Simulation summary

## SrPd<sub>2</sub>Au<sub>4</sub> [I4/mmm]
r2SCAN results
remark: metallic, and in good metals electrons carry most of the heat
electronic thermal conductivity LσT at 300 K (Wiedemann–Franz): 51 W/m·K
Pugh's ratio B/G: 3.46
speed of longitudinal sound waves: 3.45 km s⁻¹
transverse sound velocity: 1.58 km s⁻¹
average acoustic velocity: 1.78 km s⁻¹
Debye characteristic temperature: 198 K
minimum lattice thermal conductivity: 0.51 W/m·K

## ScHf2TiN4 [P2/m]
r2SCAN results
2p orbital population per N atom (occupied states): 4.2
occupied N 2p band center relative to the Fermi level: -5.32 eV

## LiVHP<sub>3</sub>O<sub>10</sub> [P2/c]
r2SCAN+U results
magnetic moment per atom: 0.12 μ_B/atom

## LiCrV(PO4)2F2 [P1]
r2SCAN+U results
energy above the hull (EAH): 5 meV/atom
D<sub>calc</sub>: 3.34 g/cm^3

## La3Ni4Ge2 [C2/m]
r2SCAN results
La 5d partial density of states at the Fermi level per eV per La atom: 0.53
La 4f partial density of states at the Fermi level per eV per La atom: 0.093
Ni 3d partial density of states at the Fermi level per eV per Ni atom: 0.66
Ge 4s partial density of states at the Fermi level per eV per Ge atom: 0.037
Ge 4p partial density of states at the Fermi level per eV per Ge atom: 0.76

## Ti<sub>3</sub>NiIr<sub>2</sub>GaAl<sub>2</sub> [Amm2]
r2SCAN results
Drude plasma energy ħΩ_p: 1.39 eV
Fermi-surface rms average of v<sub>F</sub>: 2.54 ×10⁵ m/s
ρλ: 66.2 ×10⁻¹⁶ Ω m²
minimum unscreened plasma frequency: 0.82 eV
ω<sub>p</sub>,max: 2.10 eV
ρ<sub>0λ</sub> along the best axis: 30.4 ×10⁻¹⁶ Ω m²

## Ti3ZnAl2 [P4/mmm]
r2SCAN results
bare intraband plasma frequency ħω_p: 4.08 eV
smallest principal Drude plasma energy ħω_p: 3.20 eV
energy of the lowest-lying plasmon: 16.05 eV
plasmonic quality factor −ε<sub>1</sub>/ε<sub>2</sub> at 633 nm: 0.00
solar absorptance of an opaque sample: 43 %
light transmittance τ<sub>v</sub> of a 10 nm layer: 26 %

## Mg<sub>3</sub>Ir<sub>3</sub>Cu<sub>2</sub>B [P-62m]
r2SCAN results
absorptive part of the interband relative permittivity at 0.5 eV: 77
absorptive part of the interband relative permittivity at 0.75 eV: 47
absorptive part of the interband relative permittivity at 1 eV: 32
absorptive part of the interband relative permittivity at 1.25 eV: 21
absorptive part of the interband relative permittivity at 1.5 eV: 17
absorptive part of the interband relative permittivity at 2 eV: 15